DFT results

We ran r2SCAN+rVV10 on a film of TaN (100) (Fm3̄m) on BN (110) (F4̄3m) and found that its minimum interfacial distance is 2.01 Å and its interface dipole potential is -2.45 eV.
When a film of Co₂FeAl (110) (Fm3̄m) on Ga₂AsP (100) (P4̄m2) [zincblende (110)] is calculated with r2SCAN+rVV10 (remark: this method failed a lab check: work of separation), the ideal work of separation (W_sep) is 2.54 J/m2.
We ran r2SCAN+rVV10 on a film of Mg (101̄0) (P6₃/mmc) on Cu₃PSe₄ (010) (Pmn2₁), lattice match 2 (remark: this method failed a lab check: work of separation) and found that its ideal work of separation (W_sep) is 1.50 J/m2.
When Ba₈Zr₃Sb₄O₂₄ [Pm3̄m] is calculated with r2SCAN meta-GGA, the magnetization M is 0.0 Bohr magnetons per atom.
We ran r2SCAN+rVV10 with HSE06 band edges on Pnma SrTa2O6(001) on I-42d CuGaS2(110) and found that its valence-band edge of SrTa₂O₆ above that of CuGaS₂ is -2.39 eV and its conduction-band edge of SrTa₂O₆ above that of CuGaS₂ is 0.229 eV.
When a film of InGaO₃ (112̄0) (P6₃/mmc) on Cu₃TaTe₄ (100) (P4̄3m) is calculated with r2SCAN+rVV10, the ideal work of separation (W_sep) is 0.810 J/m2, the minimum interfacial distance is 2.02 Å and the interface dipole potential is 0.496 eV.
When an Ag (100) (Fm3̄m)/RuSi (100) (P2₁3) stack is calculated with r2SCAN+rVV10 with HSE06 band edges (remark: this method failed a lab check: a barrier's change between two metals on one substrate), the electron injection barrier is 0.428 eV and the hole injection barrier is 0.268 eV.
When a Pd₂Si contact to CdTe (110) is calculated with r2SCAN meta-GGA, the areal energy density of the interface is 0.811 J/m2.